ωB97M-V//ωB97X-D3(BJ) run on gaseous MoOCl(OiPr)⁻, doublet, anion of: chloro(isopropoxo)oxomolybdenum finished: electronic energy of the quartet relative to the doublet = 0.33 eV
LC-ωPBE-D3(BJ)/SMD//B3LYP-D4 run on wet-chemical oxidation of the Ge-Si bond in SiGe (Ge(SiH3)(OH)2-SiH3 cluster) by aqueous H2O2 containing H3O⁺, multi-step oxidation pathway, 3 extra explicit waters, 1 mol L⁻¹ pre-associated etchant (remark: this method missed its lab check; ωB97M-V's barriers for Ge and SiGe are far above those from measured etch rates) finished: Gibbs energy barrier at 25 °C (largest rise from the reactants or any minimum reached first) = 101.8 kJ/mol, log10 of the Eyring rate per bond in s⁻¹ (25 °C, 1 mol/L of preassociated etchant) = -5.0
r²SCAN+rVV10 run on bare NiAl(110), surface Al atom (bonded to 6 Ni and 2 Al, and to O of the adsorbate; 0.2 Å above the adsorbate-free surface's top heavy atom) beside intact adsorbed hexafluoroacetylacetone (enol), coverage 1.08 per nm² finished: shortest bond length Al-Ni = 2.45 Å, longest bond length Al-Ni = 2.71 Å, shortest bond length Al-Al = 2.84 Å, longest bond length Al-Al = 2.94 Å, bond length Al-O (to the adsorbate) = 1.85 Å
HSE06 (partly with r²SCAN force constants) + T-matrix and Boltzmann transport run on wurtzite BeO (P63mc), Li interstitial defect (Li_i), charge state +1, free-carrier scattering neglected, defect concentration 1 × 10²⁰ cm⁻³, directionally averaged (remark: the same calculation in r2SCAN missed its lab check on dopants that give free carriers; the defect's scattering is probably a little low) finished: lattice thermal conductivity at 300 K (free paths limited by boundaries to 20 nm) = 48.4 W/(m K), lattice thermal conductivity at 300 K (free paths limited by boundaries to 100 nm) = 116 W/(m K), lattice thermal conductivity at 300 K (free paths limited by boundaries to 1000 nm) = 202 W/(m K)
optB88-vdW//rev-vdW-DF2 run on *N2H4 → *NH2NH + *H on (CH3)3CN*-precovered Mo(110), 1.7 (CH3)3CN* nm⁻², 1.75 nm² surface supercell (remark: the same calculation in rev-vdW-DF2 missed its lab check on clean surfaces' barriers) finished: activation barrier from the adsorbed reactant = 0.57 eV, reverse activation barrier from the separately adsorbed products = 1.91 eV
r²SCAN run on amorphous In-Ga-Zn oxide (In:Ga:Zn = 1:1:4), O atom (of a hydroxyl; neighbours In at 2.27 Å (which has 6 O), In at 2.32 Å (6 O), In at 2.44 Å (5 O); H at 1.004 Å; 1.0 Å from the defect) at interstitial H (charge -1; as a hydroxyl; nearest metals Ga at 2.5 Å, In at 2.5 Å, In at 2.6 Å, In at 2.7 Å and Zn at 2.8 Å) (remark: not checked against measurements; a learned potential made the glass; it may ionize in a larger cell; metals trap two of the electrons, and in HSE06 such forms are almost never as stable as charge +1; includes a lasting rearrangement of the glass; without the cell's charged background, about 0.2 eV higher per unit of positive charge; with the core hole its sign may differ) finished: initial-state O 1s binding-energy shift (relative to its element's mean in the defect-free film) = 0.30 eV, initial-state O 1s binding-energy shift (relative to the same atom without the defect) = 0.77 eV
DD-RSH-CAM run on zinc-blende GaP (F-43m), S on P's site (remark: a less sure level; may be too deep; this method missed its lab check) finished: transition level above valence band (+1/0) = 2.20 eV, transition level below conduction band (+1/0) = 0.12 eV; vs experiment: GaP (F-43m): defect level below the conduction band 0.107 eV (for S, donor); GaP (zincblende, F-43m): defect level below the conduction band 0.1041 eV (for S, donor, on P site)
harmonic transition-state theory on r²SCAN+rVV10//rev-vdW-DF2 run on the reaction SiHI* → SiH* + I* on Si-terminated Mo3Si(110) (remark: the same calculation in rev-vdW-DF2 missed its lab check on barriers) finished: log10 of the forward rate constant in s⁻¹ (200 °C) = 11.9, log10 of the forward rate constant in s⁻¹ (300 °C) = 12.0, log10 of the forward rate constant in s⁻¹ (400 °C) = 12.1, log10 of the backward rate constant in s⁻¹ (300 °C, per site at unit coverages) = 9.8
RPBE run on one Ru adatom on strained Cu(100) (ε_xx = ε_yy = +3%) (remark: not checked against measurements; the adatom is metastable, as it's lower once it enters or rearranges the surface) finished: hopping diffusion barrier in the easiest direction = 0.837 eV, barrier for exchange with a surface atom = 0.364 eV
PBE0-D3(BJ) run on gas-phase reaction PH2Me → PH2 + Me finished: P-C distance to the leaving ligand in the reactant = 1.850 Å, total Wiberg-Mayer bond order to the leaving ligand = 1.01, relaxed force constant of the bond that breaks = 281 N/m, Bader charge on the leaving ligand in the reactant = -0.46 e, electronic dissociation energy to unrelaxed fragments = 349 kJ/mol
LAK on r²SCAN geometries run on low-density amorphous InGaZnO4 (5.24 g/cm³), In atom (neighbours O at 2.09, 2.11, 2.12, 2.17 and 2.22 Å; nearest metal In at 3.11 Å; 2.29 Å from the defect) at an O vacancy (charge +1; the missing O was bonded to 2 In and 1 Ga; nearest metals Ga at 1.8 Å, In at 2.3 Å, In at 2.4 Å, Ga at 3.2 Å and In at 3.4 Å) (remark: not checked against measurements; a learned potential made the glass; the isotropic part lacks core polarization; this form is never the stable one in HSE06) finished: isotropic ¹¹⁵In hyperfine coupling = 64.0 MHz, principal ¹¹⁵In hyperfine value (smallest in size) = 57.0 MHz, principal ¹¹⁵In hyperfine value (middle in size) = 58.0 MHz, principal ¹¹⁵In hyperfine value (largest in size) = 78.0 MHz
r²SCAN+rVV10 run on one Sn atom on free-standing monolayer 1H-WS2 with O in place of one S of the upper face, where it lands from above finished: Bader charge of Sn = 0.42 e, Hirshfeld moment of Sn = 1.25 μB, net spin moment = 2 μB, shortest Sn-O distance = 2.29 Å